Calculated properties

According to transition-state theory on rev-vdW-DF2//r2SCAN+rVV10, the reaction RuO4 → RuO3* + O* at a full inhibitor layer of benzenethiol (bound by PhSH → C6H5S* + ½ H2; 2.8 per nm²), less one molecule per cell, on clean TiN(100) (1.78 nm² surface unit cell, gas-phase pressure of 10 Pa) (remark: not checked against measurements; from a constrained structure, not a true saddle; the inhibitors move aside, over an unknown barrier; with estimated vibrations) has a decadic logarithm of the reaction probability per incident molecule at 250 °C of 0.0.

At the transition-state theory on r2SCAN+rVV10 level, the reaction Mo(C6H6)2 → C12H11Mo* + H* (by C-H scission) at a full inhibitor layer of bis(dimethylamino)dimethylsilane (bound by SiMe2(NMe2)2 → SiC6H17N2* + ½ H2; 2.0 per nm²), less one molecule per cell, on pristine Mo(110) (1.54 nm² surface unit cell, gas-phase pressure of 10 Pa) (remark: not checked against measurements; a structure isn't fully relaxed; an unconfirmed saddle; its electronic state is in doubt; the inhibitors move aside, over an unknown barrier; with estimated vibrations) shows a decadic logarithm of the reaction probability per incident molecule at 250 °C of 0.0.